DFT results

- fluorinated monoclinic HfO2(-111), with 18.3 F per nm², surface Hf atom (bonded to 4 F and 4 O; 2.2 Å below the adsorbate-free surface's top heavy atom; one of 2 alike) beside intact adsorbed TiCl4, coverage 0.76 per nm²: r2SCAN ΔSCF on r2SCAN+rVV10 geometries (remark: its lab check passed, but had no case like this; the surface is metastable, as it has a lower form; partly dissociated, with a bond stretched by over 18%; its calibration, in a metal, may not carry over; a bond of the surface opens; less sure for a transition metal in a compound) core-level Hf 4f7/2 binding energy (from the vacuum level of the adsorbate-free surface, calibrated to one measured line) 24.78 eV